First-principles data

r²SCAN with HSE06 band edges run on GeTa2O6 (Cc), As on Ge's site, in the growth that favours it most finished: ΔHf (EF = E_VBM + Eg/2) = 0.77 eV
r²SCAN with HSE06 band edges run on Cu2CdSiS4 (Pmn2_1), P on the Si site (remark: further charges may be stable) finished: trap level Et − Ev (1-/1+) = 1.69 eV, trap depth Ec − Et (1-/1+) = 0.64 eV
r2SCAN run on orthorhombic perovskite EuNbO3 finished: net magnetization = 1.4 μB/atom
r²SCAN+rVV10 run on Hg5Te4S (R3m), (0001) surface, ending in Hg over S finished: work function Φ = 4.1 eV